CuFe5N4 (space group P-4m2, No. 115)
functional: r²SCAN
volume: 11 Å³ per atom